Simulation summary

cubic YAg₃Ti₄O₁₂ [Im-3, No. 204] was studied in r2SCAN meta-GGA, where its imaginary dielectric function ε_2 (interband only) at 0.5 eV equals 0.03, its imaginary dielectric function ε_2 (interband only) at 0.75 eV equals 0.00, its imaginary dielectric function ε_2 (interband only) at 1 eV equals 0.01, its imaginary dielectric function ε_2 (interband only) at 1.25 eV equals 0.63, its imaginary dielectric function ε_2 (interband only) at 1.5 eV equals 2.1 and its imaginary dielectric function ε_2 (interband only) at 2 eV equals 5.0.

Within r2SCAN meta-GGA, hexagonal Sc₃AgAl₃Sn₂ [P-62m, No. 189] is found to have an imaginary dielectric function ε_2 (interband only) at 0.5 eV of 29, an imaginary dielectric function ε_2 (interband only) at 0.75 eV of 23, an imaginary dielectric function ε_2 (interband only) at 1 eV of 32, an imaginary dielectric function ε_2 (interband only) at 1.25 eV of 32, an imaginary dielectric function ε_2 (interband only) at 1.5 eV of 32 and an imaginary dielectric function ε_2 (interband only) at 2 eV of 24.

Within r2SCAN meta-GGA, orthorhombic Y₂InB₂ [Cmmm, No. 65] is found to have an imaginary dielectric function ε_2 (interband only) at 3 eV of 11 and an imaginary dielectric function ε_2 (interband only) at 5 eV of 6.6.

orthorhombic Ag₆Au₂Sb [Immm, No. 71] was studied in r2SCAN meta-GGA, where its imaginary dielectric function ε_2 (interband only) at 0.5 eV equals 81, its imaginary dielectric function ε_2 (interband only) at 0.75 eV equals 61, its imaginary dielectric function ε_2 (interband only) at 1 eV equals 48, its imaginary dielectric function ε_2 (interband only) at 1.25 eV equals 38, its imaginary dielectric function ε_2 (interband only) at 1.5 eV equals 32 and its imaginary dielectric function ε_2 (interband only) at 2 eV equals 13.

Ni2IrGa3 [P4/mmm] was studied in r2SCAN meta-GGA, where its imaginary dielectric function ε_2 (interband only) at 0.5 eV equals 42, its imaginary dielectric function ε_2 (interband only) at 0.75 eV equals 17, its imaginary dielectric function ε_2 (interband only) at 1 eV equals 19, its imaginary dielectric function ε_2 (interband only) at 1.25 eV equals 18, its imaginary dielectric function ε_2 (interband only) at 1.5 eV equals 19 and its imaginary dielectric function ε_2 (interband only) at 2 eV equals 14.

tetragonal SrAg₂Al₂ [I4/mmm, No. 139] was studied in r2SCAN meta-GGA, where its imaginary dielectric function ε_2 (interband only) at 0.5 eV equals 36, its imaginary dielectric function ε_2 (interband only) at 0.75 eV equals 23, its imaginary dielectric function ε_2 (interband only) at 1 eV equals 21, its imaginary dielectric function ε_2 (interband only) at 1.25 eV equals 21, its imaginary dielectric function ε_2 (interband only) at 1.5 eV equals 23 and its imaginary dielectric function ε_2 (interband only) at 2 eV equals 14.

tetragonal LaAu₈Ga₄ [I4/mmm, No. 139] was studied in r2SCAN meta-GGA, where its imaginary dielectric function ε_2 (interband only) at 0.5 eV equals 91, its imaginary dielectric function ε_2 (interband only) at 0.75 eV equals 73, its imaginary dielectric function ε_2 (interband only) at 1 eV equals 57, its imaginary dielectric function ε_2 (interband only) at 1.25 eV equals 38, its imaginary dielectric function ε_2 (interband only) at 1.5 eV equals 30 and its imaginary dielectric function ε_2 (interband only) at 2 eV equals 17.

tetragonal Ba₂Au₃InGa₄ [P-4m2, No. 115] was studied in r2SCAN meta-GGA, where its imaginary dielectric function ε_2 (interband only) at 3 eV equals 10 and its imaginary dielectric function ε_2 (interband only) at 5 eV equals 5.8.